Simulation summary

| Compound | Space group | Functional | Lowest Γ-point phonon frequency excluding acoustic modes (imaginary reported as negative) [cm⁻¹] |
|---|---|---|---|
| NaAgLiSb | P6₃mc | PET-OMat-S (machine-learned potential) | 34.07 |